crystal & symmetry & method & result \\
\hline
GdTa3O9 & C2/m & r2SCAN meta-GGA & hole mass 3° off [101] 0.75 m_0; hole effective mass along the b axis 4.5 m_0; hole band mass in a direction inclined at 27° to [001] 6.2 m_0 \\
MgI2 & R-3m & r2SCAN+rVV10 & effective mass of holes in the a–b plane 2.0 m_0; hole effective mass along the c axis 0.66 m_0 \\
C2H6N10 & P-1 & r2SCAN+rVV10 & m_h* (∥ a) 3.7 m_0 \\
DyAgZrS4 & Imma & r2SCAN meta-GGA & m_h* (∥ a) 0.28 m_0; hole effective mass along the c axis 0.80 m_0; hole effective mass along the b axis 2.2 m_0 \\
KLiAg2I4 & I222 & r2SCAN+rVV10 & hole effective mass along the b axis 0.41 m_0; m_h* (∥ a) 0.52 m_0; hole effective mass along the c axis 0.86 m_0 \\
KCrOsO6 & P312 & r2SCAN meta-GGA & effective mass of holes in the a–b plane 1.6 m_0 \\
Sr2ZrSe4 & Pbam & r2SCAN+rVV10 & hole effective mass along the b axis 0.47 m_0; hole effective mass along the c axis 0.59 m_0; m_h* (∥ a) 1.3 m_0 \\
K5HF4 & C2/m & r2SCAN meta-GGA & hole effective mass along the b axis 2.3 m_0 \\
BeGaAlSe4 & I-4 & r2SCAN meta-GGA & effective mass of holes in the a–b plane 0.67 m_0; hole effective mass along the c axis 0.94 m_0 \\
Na2CdTeS & P3m1 & r2SCAN+rVV10 & effective mass of holes in the a–b plane 0.91 m_0; hole effective mass along the c axis 2.6 m_0 \\
Sr2CoMoO6 & P21/c & r2SCAN+U & hole effective mass at 23° from the normal to the bc plane 4.4 m_0; hole effective mass along the b axis 6.7 m_0; hole mass 4° off [10−1] 30 m_0 \\
MnGa2S4 & Pm & r2SCAN meta-GGA & hole effective mass along the b axis 0.42 m_0; hole effective mass at 2° from the normal to the bc plane 5.3 m_0; hole band mass in a direction inclined at 2° to [001] 11 m_0 \\
zircon-type YbAsO4 & - & r2SCAN meta-GGA & effective mass of holes in the a–b plane 20 m_0; hole effective mass along the c axis 9.1 m_0 \\
AgIrS2 & P21/m & r2SCAN meta-GGA & m_h* (2° from c*) 0.53 m_0; hole effective mass along the b axis 0.98 m_0; hole mass 2° off the a-axis 1.1 m_0 \\
InNb3(PO4)6 & R3 & r2SCAN meta-GGA & effective mass of holes in the a–b plane 17 m_0; hole effective mass along the c axis 6.7 m_0 \\
CsDy2Cu3S5 & Cmcm & r2SCAN meta-GGA & hole effective mass along the c axis 0.86 m_0; m_h* (∥ a) 2.2 m_0; hole effective mass along the b axis 7.8 m_0 \\
hexagonal LaCl3 & P6_3/m & r2SCAN+rVV10 & effective mass of holes in the a–b plane 3.4 m_0; hole effective mass along the c axis 1.7 m_0 \\
C10H9ClN2O & P-1 & r2SCAN+rVV10 & hole mass 15° off [1−10] 9.3 m_0; hole mass 2° off [110] 11 m_0; hole effective mass perpendicular to the ab plane 22 m_0 \\
MgGa2F6 & C2/c & r2SCAN meta-GGA & hole effective mass along the b axis 0.84 m_0; hole band mass in a direction inclined at 5° to [001] 2.5 m_0; hole effective mass at 5° from the normal to the bc plane 29 m_0 \\
Zn2NiTeO6 & C2/c & r2SCAN+U & hole band mass in a direction inclined at 9° to [001] 2.3 m_0; hole effective mass at 9° from the normal to the bc plane 9.5 m_0; hole effective mass along the b axis 12 m_0 \\
CsKRe2O8 & R-3m & r2SCAN meta-GGA & effective mass of holes in the a–b plane 7.9 m_0; hole effective mass along the c axis 3.5 m_0 \\
Ca2BiSbO6 & P2_1/m & r2SCAN meta-GGA & hole effective mass along the b axis 0.47 m_0; hole band mass in a direction inclined at 17° to [001] 1.6 m_0; hole effective mass at 17° from the normal to the bc plane 3.4 m_0 \\
PaVO4 & Cmmm & r2SCAN meta-GGA & hole effective mass along the c axis 2.1 m_0; hole effective mass along the b axis 3.6 m_0; m_h* (∥ a) 6.6 m_0 \\
PaSbH2 & R-3m & r2SCAN meta-GGA & effective mass of holes in the a–b plane 1.5 m_0; hole effective mass along the c axis 1.5 m_0 \\
CuZnCl4 & P-1 & r2SCAN+rVV10 & hole mass 21° off [1−1−1] 1.2 m_0; hole mass 20° off [111] 6.3 m_0; hole mass 9° off [01−1] 14 m_0 \\
Rb2NiHCl6 & C2/m & r2SCAN+U+rVV10 & m_h* (12° from c*) 2.8 m_0; hole effective mass along the b axis 3.3 m_0; hole mass 12° off the a-axis 6.0 m_0 \\
YMoN3 & Pmc2_1 & r2SCAN meta-GGA & hole effective mass along the c axis 0.84 m_0; hole effective mass along the b axis 1.1 m_0; m_h* (∥ a) 2.3 m_0 \\
K6BrF5 & C2/m & r2SCAN meta-GGA & m_h* (13° from c*) 6.6 m_0; hole effective mass along the b axis 20 m_0; hole mass 13° off the a-axis 20 m_0 \\
Sr3AlAs3 & Cmce & r2SCAN+rVV10 & hole effective mass along the c axis 0.58 m_0; hole effective mass along the b axis 1.5 m_0; m_h* (∥ a) 2.6 m_0 \\
Fr3KTe2 & P-4m2 & r2SCAN+rVV10 & effective mass of holes in the a–b plane 2.9 m_0; hole effective mass along the c axis 1.3 m_0 \\
VP4O12 & C2/c & r2SCAN+U & hole effective mass along the c axis 7.3 m_0 \\
C8H8O3 & Cc & r2SCAN+rVV10 & hole mass 25° off [101] 5.6 m_0; hole effective mass along the b axis 7.3 m_0; hole mass 27° off [10−1] 22 m_0 \\